* Pt₄NiAl₄Co (space group Amm2): r2SCAN+rVV10 (remark: doubtful: the cell and its end members may not have kept one structure) ΔH_mix relative to Pt₄NiAl₅ (Cmmm) and Pt₄NiCo₅ (Cmmm) -36.34 meV atom⁻¹